According to HSE06, the Sc–H complex (Sc_Hf–H_i) in monoclinic hafnium oxide (net spin 1 μB at charge -1 and 0 μB at charge -2) (remark: one charge is never the lowest (negative U); the pair isn't bound at some charges; the host also self-traps holes; such energies were too low in their lab check) has a vertical emission energy if radiative (hole capture at charge -2) of 1.25 eV.